A neutral vacancy on the Al sublattice (V_Al) in Al4SbAs3 (space group P-42m) (+1.5% biaxial (001) strain, 64-atom supercell, elemental reference states) was studied in r2SCAN+D4 (remark: doubtful: it includes the strain energy of another functional's geometry), where its formation energy equals 3.97 eV.

A Bi substitutional on Pb (Bi_Pb) in Pb2HfTiO6 (space group I4mm) (doped with 12.5% bismuth) was studied in DFT (r2SCAN), where its unit cell dimension a equals 5.689 Å, its c-axis lattice parameter equals 8.305 Å, its avg. dopant–NN distance (8 neighbors) equals 2.604 Å and its ΔV/V (per-atom volumes) equals 0.466 %.